DFT results

DFT (r2SCAN) gives F migration by the interstitial mechanism in RuTi [Pm-3m] (at the highest saddle for diffusion in three dimensions, F next to 2 Ti and 3 Ru) (remark: rough, from a coarse k-mesh) a relaxation volume ΔV_rel of 13.6 Å³.
HSE06 on r2SCAN geometries gives an H atom (of a hydroxyl; nearest O at 0.973 and 1.80 Å; its O has In at 2.11 Å (which has 5 O), In at 2.12 Å (6 O)) at interstitial H (charge +1; as a hydroxyl; nearest metals In at 2.7 Å, In at 2.7 Å, In at 2.8 Å, Ga at 3.0 Å and Ga at 3.4 Å) in amorphous In-Ga oxide (In:Ga = 1:1) (remark: such values missed their lab check, which had only other elements; a learned potential made the glass) a ²H quadrupole coupling constant C_Q of 0.266 MHz and a η_Q of 0.07.
r2SCAN+rVV10 predicts that the band of the O-H stretch of weakly hydrogen-bonded OH bonded to Si (the lower in wavenumber of 2 such; 2 modes per cell) at the reacting site before the step O-H* + SiMe3(NMe2) → O-SiMe3* + HNMe2 on α-cristobalite SiO2(101) with 4.9 single silanols per nm² (1.6 nm² cell) (remark: not checked against measurements) has an out-of-plane IR intensity per cell of 36 km/mol.
HSE06 ΔSCF on r2SCAN geometries predicts that an O atom (neighbours Ga at 1.90 Å (which has 4 O), Ga at 1.93 Å (4 O), Ga at 1.96 Å (5 O); 2.3 Å from the defect) at an O vacancy holding one H (charge +1; as H on metal; the missing O was bonded to 3 Ga; nearest metals Ga at 1.9 Å, Ga at 1.9 Å, Ga at 2.2 Å, Ga at 3.2 Å and Ga at 3.4 Å) in am-Ga2O3 (remark: not checked against measurements; a learned potential made the glass; without the cell's charged background, about 0.2 eV higher per unit of positive charge) has an O 1s BE shift vs. mean O BE of the defect-free film of 0.45 eV.
r2SCAN+rVV10 gives the reaction HBr(g) → HBr(surface, split or whole) on initially bare rutile SnO2(110) surface at HBr coverage of 1.6 nm⁻² (1.29 nm² cell) (remark: not checked against measurements; sensitive to the slab's thickness) an average reaction energy from zero to this coverage of -2.65 eV and an average reaction energy from 0.8 per nm² to this coverage of -2.69 eV.
PBEsol on HSE06 geometries gives the complex formed by an yttrium-for-hafnium substitution and a lanthanum-for-hafnium substitution in ZrHfO4 [#7] (polar orthorhombic phase, Hf and Zr in alternate (001) planes, charge -1, spin 1/2, about C1 symmetry, nucleus: Zr with 7 O at 2.04 to 2.30 Å, 4.04 Å from the atom with the most spin) (remark: this charge is never the stable one; the isotropic part is numerically unsure by about 3 MHz; the isotropic part lacks core polarization) a ⁹¹Zr Fermi contact term A_iso of -10.9 MHz.
LAK on r2SCAN geometries predicts that SiGe (F-43m) with V on 1.56% of the Si sites (3.7×10²⁰ cm⁻³) (ordered alloy, periodic array of neutral dopants, at the undoped r2SCAN lattice, no spin-orbit coupling) (remark: not checked against measurements) has a penetration of the Fermi level into the valence band of 0.137 eV and a distance of the Fermi level below the bottom of the conduction band of 1.283 eV.
r2SCAN+rVV10 predicts that the reaction GaCl(g) → GaCl* (adsorption of a growth species) on clean AlAs(001) with the β form of the centred (4×4) reconstruction (1.28 nm² cell) (remark: a bond of the slab itself opens; its k-points omit Γ, so the gap may be too wide) has a vacuum-aligned HOMO energy of the slab before adsorption of -5.33 eV, a LUMO of the slab before adsorption vs. vacuum of -4.16 eV, an energy of the highest occupied slab level after adsorption, vacuum-referenced of -5.43 eV and a slab LUMO energy with the molecule adsorbed, vacuum-referenced of -4.65 eV.
optB88-vdW//rev-vdW-DF2 predicts that the reaction Ir(cod)(Cp)* → Ir(Cp)* + cod* on Ir(100) (cod: 1,5-cyclooctadiene) (remark: this method puts whole depositions too far uphill) has an energy change of the surface reaction, each species adsorbed on its own of -3.33 eV.
DFT (LDA) predicts that ML NbOI2 (NbOI2 structure) (at +2% strain along the halogen-bridged axis with the other axis held, relaxed from a polar start) (remark: not checked against measurements; it has no polar well) has a valence band maximum with respect to the top-surface vacuum level of -5.368 eV and a CBM energy referenced to the top-surface vacuum level of -4.827 eV.
PBEsol on HSE06 geometries predicts that the complex formed by a silicon-on-nitrogen antisite defect and a silicon-on-nitrogen antisite defect in beta-Si3N4 (charge -1, spin 1/2, on the N site with 3 Si at a mean 1.73 Å and the N site with 3 Si at a mean 1.73 Å, about C1 symmetry, nucleus: N with 3 Si at 1.69 to 1.77 Å, 1.77 Å from the atom with the most spin) (remark: this charge is never the stable one) has a ¹⁴N isotropic hyperfine coupling constant of 34.6 MHz, a ¹⁴N dipolar HFCC A_dip (A∥ = A_iso + 2A_dip) of 4.92 MHz, an e²Qq/h (¹⁴N) of -1.22 MHz and a net spin within the atom's Voronoi cell of 0.117 electrons.
LAK on r2SCAN geometries predicts that an O atom (bonded to 2 In and 1 Zn; 2.72 Å from the defect) at an O vacancy holding one H (charge +1; as H on metal; the missing O was bonded to 2 In and 2 Zn; nearest metals Zn at 1.7 Å, In at 2.0 Å, In at 2.6 Å, Zn at 2.8 Å and Zn at 3.0 Å) in In-Ga-Zn oxide (amorphous, 5:1:6 metal atomic ratio) (remark: such values missed their lab check; a learned potential made the glass) has a ¹⁷O QCC (C_Q) of 4.08 MHz.
DFT (r2SCAN) gives the complex formed by a silicon-for-zirconium substitution and a silicon-for-zirconium substitution in m-ZrO2 (charge +1, C1 symmetry, local vibrational mode: the highest of 3, mainly a stretch of O-Si) (remark: its lab check passed, but had no case like this) a harmonic frequency ω of 920 cm-1, a harmonic vibrational frequency (72-site supercell, single k-point) of 916 cm-1, a harmonic vibrational frequency ω after ²⁸Si-to-³⁰Si isotopic substitution of the defect's two Si atoms of 910 cm-1 and a harmonic wavenumber after ¹⁶O → ¹⁸O isotopic substitution of one oxygen atom 1.64 Å from the defect's silicon of 899 cm-1.
hybrid DFT (HSE06) predicts that the complex formed by an oxygen self-interstitial and a tin-for-indium substitution in c-In2O3 (charge 0, spin 1/2, on the In site with 6 O at a mean 2.19 Å, about C1 symmetry, nucleus: In with 6 O at 2.11 to 2.22 Å, 2.11 Å from the atom with the most spin) (remark: this charge is never the stable one; the isotropic part lacks core polarization) has a Fermi contact hyperfine parameter a of ¹¹⁵In of -76.1 MHz and an axial hyperfine parameter b for indium-115 (with A∥ = a + 2b) of -2.21 MHz.
r2SCAN+rVV10 gives the etch step Br2(g) → Br (on a further Br) + Br (on the site's neighbour Br and a further Br), with none of the surface's bonds parted (the first reaction of Br2 near the Ge-Ge back bond of (*Ge)3GeBr) on Br-terminated Ge(111) (one Br per surface Ge atom) (1.25 nm² cell) a scissile Br–Br bond length in the transition-state geometry of 3.25 angstrom.
harmonic transition-state theory on optB88-vdW//rev-vdW-DF2 predicts that the splitting of surface-bound NbCl5 into adsorbed NbCl4 and one chlorine adatom on the silicon-terminated (10-12) face of NbSi2 precovered with 16.9 niobium atoms per square nanometer (1.53 nm² cell) (remark: the same calculation in rev-vdW-DF2 missed its lab check on clean surfaces' barriers; the surface itself rearranges; the layer rearranges into a lower form than its reference; an adsorbed state may be short-lived; it may split as it lands; counts from the reactant's rearranged layer; the top may be too high, as its layer is in a higher form than the reactant's; the layer is metastable; only an estimate, as no saddle converged; may be too fast, as any rise to the separated fragments isn't counted) has a log10 of the forward rate constant in s⁻¹ at 200 °C of 10.5, a log10 of the forward rate constant in s⁻¹ at 300 °C of 10.8 and a log10 of the forward rate constant in s⁻¹ at 400 °C of 11.0.